1. ScGaGeO [R-3m, no. 166]: MACE-MPA-0 (machine-learned potential) (remark: doubtful: it relaxed to a cell whose proportions differ from the given one's by over 8%; without LO-TO splitting) top optical phonon 584 cm-1
2. intermetallic RuCoAl2 [Fm-3m, no. 225]: LDA density of states within about 0.2 eV of the Fermi level 0.610 states/eV per atom, mean Fermi velocity 4.270 10⁵ m/s
3. ordered Hf0.5Zr0.5Se2 [P21/m, no. 11]: PBEsol elastic Debye temperature 252.7 K
4. Sn (elemental tin) [Pm-3m, no. 221], initial space group: Pm-3m: PBE theoretical band gap 0.00 eV; vs measured: Sn (α (gray tin)): band gap 0.0 eV
5. ordered ZnS0.5Se0.5 [P3m1, no. 156], -1.5% (0001) biaxial strain: LDA strain normal to the (0001) plane 0.961 %
6. ordered Sn0.25Ge0.75Se [Pm, no. 6], shear strain of +3.38% between the [010] and [001] directions: LAK mean electron mass 0.24 m_e
7. ordered LaCl1.5I1.5 [Amm2, no. 38], -1.5% [100] uniaxial strain: MACE-MPA-0+D3(BJ) (machine-learned potential) volume 31.6 Å³/atom
8. MoTe2, sheet: HSE06 theoretical band gap 1.57 eV
9. ordered Sn0.5Si0.25Ge0.25O2 [Pmmm, no. 47], +1% (001) biaxial strain: PBEsol lattice constant a 3.036 Å, lattice constant b 6.478 Å, lattice constant c 6.512 Å, density 6.043 g/cm³, mean distance to the nearest neighbour 1.917 Å, shortest distance from Sn to its first shell of neighbours 1.974 Å
10. ordered Sn0.125Si0.875 [R3, no. 146]: PET-MAD-S 1.6 (machine-learned potential) energy of formation 0.25 eV/atom
11. α-quartz silicon dioxide [P3221, no. 154], (0001) in-plane biaxial strain of +1%, no out-of-plane cell relaxation: Tersoff (force field) energy relative to the unstrained cell 1.356 meV/atom, mean in-plane stress, positive in tension 1.605 GPa
12. CdAl2Te4 (cadmium aluminum telluride) [I-4, no. 82], pressure: 4 GPa: HSE06@PBE theoretical band gap 1.97 eV
13. InGaAlN3 [P3m1]: PET-OMat-S (machine-learned potential) lowest optical phonon at the zone centre (negative if imaginary) 112.4 cm⁻¹
14. ordered Ge0.25Si0.75O2 [P2/m, no. 10], (001) in-plane biaxial strain of +2%, no out-of-plane cell relaxation: GW (G0W0 from PBE) theoretical smallest direct gap 5.362 eV
15. TiPS3 [R-3, no. 148], -2% (0001) biaxial strain: PBE+D3(BJ) lattice constant a 5.745 Å, lattice constant c 18.56 Å, density 3.287 g/cm³, mean distance to the nearest neighbour 2.130 Å, shortest distance from P to its first shell of neighbours 2.044 Å, longest distance from P to its first shell of neighbours 2.209 Å
16. Mn3Ni2Si (manganese nickel silicide) [Fd-3m, no. 227]: PBE largest spin moment on one atom 3.440 μB